First-principles data

| Formula | Symmetry | System | Functional | Volume [Å³/atom] |
|---|---|---|---|---|
| trigonal AlIn2N3 | P3m1 | -2% equibiaxial strain in (0001) | PET-MAD-S 1.6 (machine-learned potential) | 13.4 |
| orthorhombic IrNbHf2O8 | Cmm2 | - | r2SCAN+rVV10 | 11.9 |